| crystal | space group | case | theory | workfunction [eV] |
|---|---|---|---|---|
| calcium iridium arsenide (Ca₄Ir₈As₇) | P2₁/m, monoclinic | (101̄) face, outermost layer Ir, subsurface Ca | DFT (r2SCAN) | 3.9 |
| C15 ThMg₂ | - | (110) face, outermost layer ThMg, subsurface Mg | DFT (r2SCAN) | 3.5 |